Computed values

formula, system, theory, remark, result
rutile titanium dioxide, W interstitial defect, DD-RSH-CAM, "a lower state may be missing; the guest may have taken a host atom's site; spin-orbit coupling matters here, and is left out; less sure for a partly filled d or f shell; an unsure finite-size correction; this method missed its lab check", (+6/+4) charge transition level above the VBM 3.28 eV; (+6/+4) charge transition level below the CBM 0.79 eV
interstitial O in amorphous In2O3, "at a site where it rests at charge 0 as a peroxide ion, with O bonded to In at 2.17 Å, In at 2.46 Å, In at 2.46 Å, and O bonded to In at 2.12 Å, In at 2.22 Å", hybrid DFT (HSE06), "a learned potential made the glass; not checked against measurements, and a related check on crystals missed; one site in one model; includes a lasting rearrangement of the glass", (0/-2) charge transition level above the VBM 1.69 eV